First-principles data

near-interface oxygen vacancy in a-Al2O3/a-InGa3Zn2O8, 1.1 Å deep in the a-InGa3Zn2O8 layer measured from interface 1, bonded to 2 Ga and 1 In by HISS (remark: one site in one model; shallow levels aren't counted; a lower structure may be missing) -> q for E_VBM ≤ EF ≤ E_CBM in a-InGa3Zn2O8 2 e